Within r²SCAN+rVV10, MoH₃F₃ (#160) (at 4 GPa) is found to have a hole eff. mass (directional harmonic avg.) of 1.554 m_0.

Nb₃Co₃Al₂ (#155) was studied in PBEsol, where its theoretical E_gap equals 0.00 eV.

NiS₂O₇ (#2) was studied in PBEsol, where its ρ equals 3.025 g/cm3, its mean distance to the closest neighbouring atom equals 1.527 angstrom, its unit cell dimension a equals 4.820 angstrom, its cell length b equals 6.799 angstrom, its cell length c equals 8.140 angstrom and its avg. NN distance at the Ni site (6 neighbors) equals 2.019 angstrom.

BaSb₃ (#14) was studied in SevenNet-0 (machine-learned potential), where its ΔEf equals -0.56 eV/atom.